HfTiO4 (space group C2/m), (100) surface, 10.0 Å film; rev-vdW-DF2; ionization potential 6.24 eV
Li2AuCd (space group Fm-3m), neutral Cd-on-Au antisite, 32-atom cell; LAK; density of states within about 0.4 eV of the Fermi level 0.299 states/eV per atom
inverse Heusler Mn2RuSi; PBEsol (remark: doubtful); volume 11.7 Å³/atom
Si2GeO6 (space group C222, No. 21); HSE06@PBE; calculated band gap 6.57 eV
NbTi3O8 (space group Cmmm, No. 65), neutral Ti monovacancy (site 2 of 2), 24-atom cell; r2SCAN; density of states within about 0.4 eV of the Fermi level 0.352 states/eV per atom
CuSn4 (110) surface (space group Ccce, No. 68), 8.3 Å film; r2SCAN; work function 4.16 eV
Zn6WTeN8 (space group Pm, No. 6); PBE; calculated band gap 1.18 eV
wurtzite MgTe (space group P63mc), (10-10) surface, 7.9 Å film; PBE+D3; calculated band gap 2.54 eV [observed: bulk MgTe (β, wurtzite, P63mc): band gap = 3.49 eV (direct)]